Computed values

1. zinc-blende GaAs (F-43m), O on As's site next to Zn on Ga's site, charge 0, C3v symmetry: PBEsol at r2SCAN's lattice ⟨d(O–Ga)⟩ (defect O, 3 neighbors, 64-site cell, 1 k-point) 2.016 Å